{"compound": "bare Mo(110)", "system": "Mo atom (in ClMoO; bonded to O and Cl, and to 3 Mo of the surface) of reacted MoOCl4 (split into ClMoO (on Mo) and 3 × Cl (on Mo)), coverage 0.89 per nm²", "method": "r²SCAN on r²SCAN+rVV10 geometries", "remark": "other products may be lower", "atoms-in-molecules (AIM) charge on Mo in the ground state [e]": 0.57, "net Bader charge of the core-ionized molybdenum atom, core-hole charge included [e]": 0.24, "Bader electrons gained by the adsorbate upon core-hole creation (overestimates the charge transfer)": 1.26}